Simulation summary

hafnium zirconate (HfZrO₄) (Pc, No. 7), Al on the Zr site adjacent to La on the Hf site, polar orthorhombic phase, alternating Hf/Zr (001) layers, charge state -2 by DFT (r2SCAN) (remark: such values missed their lab check) → initial-state O 1s binding-energy shift from the perfect crystal (one atom 3.1 Å from the defect's centre, the 2nd highest in value of 3 sorts there) -0.43 eV, initial-state O 1s binding-energy shift from the perfect crystal (one atom 3.1 Å from the defect's centre, the highest in value of 3 sorts there) -0.35 eV, initial-state O 1s binding-energy shift from the perfect crystal (one atom 3.2 Å from the defect's centre) -0.51 eV, initial-state O 1s binding-energy shift from the perfect crystal (one atom 3.4 Å from the defect's centre) -0.38 eV, initial-state O 1s binding-energy shift from the perfect crystal (one atom 3.6 Å from the defect's centre) -0.24 eV, initial-state O 1s binding-energy shift from the perfect crystal (one atom 4.0 Å from the defect's centre) -0.36 eV
alpha-aluminum(III) oxide, C on the O site adjacent to F on the O site, net charge -3 e by DFT (r2SCAN) (remark: such values missed their lab check) → initial-state O 1s binding-energy shift from the perfect crystal (one atom 2.1 Å from the defect's centre) -1.32 eV, initial-state O 1s binding-energy shift from the perfect crystal (one atom 2.6 Å from the defect's centre, the lower in value of 2 sorts there) -1.73 eV, initial-state O 1s binding-energy shift from the perfect crystal (one atom 2.6 Å from the defect's centre, the higher in value of 2 sorts there) -1.03 eV, initial-state O 1s binding-energy shift from the perfect crystal (one atom 2.8 Å from the defect's centre) -2.50 eV, initial-state O 1s binding-energy shift from the perfect crystal (one atom 3.0 Å from the defect's centre) -1.98 eV, initial-state O 1s binding-energy shift from the perfect crystal (one atom 3.4 Å from the defect's centre) -1.25 eV
monoclinic hafnium(IV) oxide, La on the Hf site adjacent to an interstitial Li atom, net charge 0 e by DFT (r2SCAN) (remark: such values missed their lab check) → initial-state O 1s binding-energy shift from the perfect crystal (one atom 4.3 Å from the defect's centre, the lower in value of 2 sorts there) -0.28 eV, initial-state O 1s binding-energy shift from the perfect crystal (one atom 4.3 Å from the defect's centre, the higher in value of 2 sorts there) 0.04 eV, initial-state O 1s binding-energy shift from the perfect crystal (one atom 4.7 Å from the defect's centre) 0.23 eV